Computed values

* monoclinic KGaSe2 (potassium gallium selenide) [C2/c], +1.6% biaxial strain in the (001) plane: r2SCAN meta-GGA elastic strain energy 1.211 meV/atom, mean in-plane normal stress in the tension-positive convention 0.382 GPa
* Ga4TeS3 [P3m1], -2.25% biaxial strain in the (0001) plane, other dimensions held: r²SCAN+rVV10 elastic strain energy 11.64 meV/atom, mean in-plane normal stress in the tension-positive convention -3.632 GPa
* rhombohedral Pb3Sn2S4Se [R3m], +1.6% biaxial strain in the (0001) plane: optB88-vdW elastic strain energy 3.201 meV/atom, mean in-plane normal stress in the tension-positive convention 1.206 GPa
* cubic Ta-Co-Al compound TaCo2Al [Fm-3m], -2.25% biaxial strain in the (001) plane: DFT-LDA (remark: doubtful) elastic strain energy 2.500 meV/atom, mean in-plane normal stress in the tension-positive convention -1.846 GPa
* monoclinic Ca4PCl5 [C2/m], -2% uniaxial strain along [100]: GGA-PBEsol elastic strain energy 2.338 meV/atom, uniaxial normal stress (compression negative) -1.427 GPa
* tetragonal InGeGaTe3 [I4mm], +1% biaxial strain in the (100) plane: GGA-PBEsol elastic strain energy 0.769 meV/atom, mean in-plane normal stress in the tension-positive convention 0.549 GPa
* monoclinic Ba2SrCu3O6 (barium strontium copper oxide) [C2/m], +2.4% biaxial strain in the (100) plane, other dimensions held: GGA-PBEsol elastic strain energy 14.20 meV/atom, mean in-plane normal stress in the tension-positive convention 6.309 GPa
* Sc2InGaN4 [P2/m], +1.6% biaxial strain in the (001) plane: GGA-PBEsol elastic strain energy 7.498 meV/atom, mean in-plane normal stress in the tension-positive convention 6.937 GPa